Computed values

Crystal; Space group; Method; Remark; ΔE_mix vs. I4/mmm Zr2N2O and I4/mmm Hf2N2O [meV per atom]
ordered Hf1.5Zr0.5N2O; Amm2, No. 38; hybrid DFT (HSE06); -; 1.164
HfZrN2O; I4mm, No. 107; r²SCAN+rVV10; doubtful: it includes the strain energy of another functional's geometry; 1.479